Compound, Symmetry, Case, Method, Remark, Result, observed
HfZrN, P3m1, "(112̄0) slab, 8.1 Å slab", hybrid DFT (HSE06), -, "near-Fermi-level density of states (DOS, window half-width ≈ 0.2 eV) 0.411 states/eV per atom", -
Ir2BiO6, P-31m, "neutral Bi interstitial, 27-atom cell, from the pure elements", PET-OMat-S (machine-learned potential), not the ground state, formation energy 2.2 eV, -
Y2Sc2O, P4/mmm, -, MS1, -, "near-Fermi-level density of states (DOS, window half-width ≈ 0.4 eV) 1.008 states/eV per atom", -
CaCuBN, P4/nmm, "neutral B vacancy, 32-atom cell, from the pure elements", MS1, doubtful: it includes the strain energy of another functional's geometry, formation energy 2.4 eV, -
Ti₂Rh₉Cu, P4/mmm, "point defect V(Ti)×, supercell size: 48 atoms, reference: pure elements", DFT (PBEsol), -, formation energy 4.9 eV, -
ScHf₂Rh₄Zn, R3̄m, "point defect Hg(Zn), sublattice concentration 1/4", hybrid DFT (HSE06), -, "near-Fermi-level density of states (DOS, window half-width ≈ 0.4 eV) 0.423 states/eV per atom", -
Th3NpO4Se4, I4mm, -, MACE-MPA-0 (machine-learned potential), -, volume 19 Å³ per atom, -
Ga₄Se₃S, Pmc2₁, -, r²SCAN+D3(BJ), -, average electron effective mass 0.29 m0, -
La₄N₂O₃, C2/m, "point defect V(La)× (6-fold site), simulation box of 45 atoms", DFT (r2SCAN), doubtful, maximum spin magnetic moment on a single atom 1.004 μB, -
rubidium bromide, R3m, -, evGW@r²SCAN, -, computed band gap 7.3 eV, RbBr (Fm-3m): band gap = 7.7 eV (single crystal)
Nb₅Ru₆Pt, Immm, -, HISS, -, "near-Fermi-level density of states (DOS, window half-width ≈ 0.4 eV) 0.389 states/eV per atom", -
Ca₄MgIn₃, R3̄m, "point defect Si(In) (14-fold site), sublattice concentration 1/12", DFT (PBEsol), -, "near-Fermi-level density of states (DOS, window half-width ≈ 0.4 eV) 0.478 states/eV per atom", -
Ru₂NiAg, Cmmm, "point defect Ir(Ru), sublattice concentration 1/18", SG4, -, "near-Fermi-level density of states (DOS, window half-width ≈ 0.4 eV) 1.441 states/eV per atom", -
Au5Ag2Al, Pbam, "(100) surface, 8.4 Å film", hybrid DFT (HSE06), -, work function φ 4.6 eV, -
Sc₂PdAg, Fm3̄m, -, hybrid DFT (HSE06), -, computed band gap 0.0 eV, -
CaSn₂Te₃, P3̄m1, "(101̄0) slab, 11.6 Å slab", WC, doubtful: it includes the strain energy of another functional's geometry, surface formation energy 0.5 J/m^2, -
Pt₄Co, I4/m, -, PBEsol+DMFT, -, largest paramagnetic-state d-shell local moment at long times 1.672 μB; largest unscreened (instantaneous) d-shell local moment 1.932 μB; quasiparticle mass enhancement 2.825, -
MgCd₂Cl₆, C2/m, "2D sheet, 1-layer", HSE06+D3, -, electron affinity (EA) 3.3 eV, -
Na₄Al₃GaP₄H₄, Cm, -, PET-MAD-S 1.6+D3(BJ) (machine-learned potential), -, volume 17 Å³ per atom, -
MgAlGaSnAs4, I-4, -, hybrid DFT (HSE06), -, Debye temperature Θ_D from the average sound velocity 311.7 K, -
HfTi₅In₆, Immm, "(001) slab, 12.6 Å slab", HSE12, -, "near-Fermi-level density of states (DOS, window half-width ≈ 0.2 eV) 0.605 states/eV per atom", -
NaCuZrTe3, Pnma, "Sb substituting for Te (next to 2 Na and 3 Zr), 1 in 24", DFT (r2SCAN), -, "unit cell dimension a 14.78 Å; unit cell dimension b 4.083 Å; c lattice constant 11.04 Å; ⟨d_NN⟩ (dopant site, 5-fold coordination) 3.022 Å; volume change per atom -0.164 %", -
La₄ZnAl₂, R3̄m, "(101̄1) slab, 4.5 Å slab", rev-vdW-DF2, doubtful: it includes the strain energy of another functional's geometry, surface formation energy 1.0 J/m^2, -
Rh₈Co, I4/mmm, "(001) slab, 3.7 Å slab", PBEsol+DMFT, not the ground state, largest paramagnetic-state d-shell local moment at long times 1.565 μB; largest unscreened (instantaneous) d-shell local moment 1.917 μB; quasiparticle mass enhancement 2.154, -
Ca2AgCu2, C2/c, "(010) surface, 11.1 Å film", hybrid DFT (HSE06), -, work function φ 3.1 eV, -
Cs₂GeI₄, I4/mmm, "point defect I(Ge)×, simulation box of 35 atoms", r²SCANh, doubtful, net spin magnetization integrated over the cell 3 μB, -
NbPd₂Al₃, P4/mmm, "(101) slab, 5.6 Å slab", PET-OMat-S (machine-learned potential), -, surface formation energy 1.6 J/m^2, -
MgCd₃Se₄, P3m1, "point defect V(Mg)×, simulation box of 32 atoms", DD-RSH-CAM, -, computed highest occupied to lowest unoccupied eigenvalue gap 1.065 eV; net spin magnetization integrated over the cell 2 μB; maximum spin magnetic moment on a single atom 0.415 μB, -
In₆NPAs₄, C2, -, DFT-LDA, -, computed highest occupied to lowest unoccupied eigenvalue gap 0.000 eV, -
VCr₂, I4/mmm, "(001) slab, 4.3 Å slab", DFT (r2SCAN), doubtful, work function φ 3.6 eV, -
alpha-strontium metatantalate, -, "point defect Hf(Sr), sublattice concentration 1/4", AM05, doubtful, net spin magnetization integrated over the cell 0.451 μB; maximum spin magnetic moment on a single atom 0.084 μB, -
NbPd₂, Immm, "point defect In(Nb), sublattice concentration 1/9", optB88-vdW, doubtful: it includes the strain energy of another functional's geometry, substitution energy E_sub 0.7 eV, -